DFT results

Within DFT (PBEsol), Zr3Ti3Zn2Si (space group P-62m) (remark: doubtful) is found to have a bulk resistivity at room temperature of 129 uOhm cm. Fe2CoPt2Ni (space group P4mm) was studied in DFT (PBEsol), where its D(E) averaged from about 0.2 eV below to about 0.2 eV above EF equals 1.008 states/eV per atom, its spin polarization near the Fermi level equals -64.06 %, its Voigt–Reuss–Hill shear modulus equals 110.3 GPa, its Hill-averaged Young's modulus equals 285.5 GPa, its elastic tensor component C11 equals 441.6 GPa and its elastic tensor component C12 equals 94.05 GPa. Within r2SCAN meta-GGA, ZrTiZn (space group I4mm) is found to have a cell volume per atom of 18 A^3/atom. Within r2SCAN-L, BaSrF2 (space group R-3m) (+3% biaxial strain in the (0001) plane, other dimensions held) is found to have a D(E) averaged from about 0.2 eV below to about 0.2 eV above EF of 0.257 states/eV per atom, a mean Fermi speed of 2.670 10⁵ m/s, an energy relative to the unstrained structure of 10.62 meV/atom and a direction-averaged in-plane stress σip (positive for tension) of 2.307 GPa. Within TASK, 8H-ZnS (under biaxial strain of -3.6% in the (10-10) plane, other dimensions fixed) is found to have a calculated min. direct gap of 4.057 eV. In experiments on unstrained ZnS (8H, P63mc), the band gap is 3.83 eV. Cd2HgS2Te (space group Imm2) was studied in HSE06 hybrid DFT (remark: without LO-TO splitting), where its ω_max(Γ) equals 272 cm^-1. Zr2Nb2Zn (space group I4/mmm) was studied in DFT (PBEsol), where its calculated bandgap energy equals 0.0 eV. Within HSE06 hybrid DFT, BeCdGe2As4 (space group I-4) (uniaxial [001] strain of +1%) (remark: without LO-TO splitting) is found to have an ω_max(Γ) of 480 cm^-1.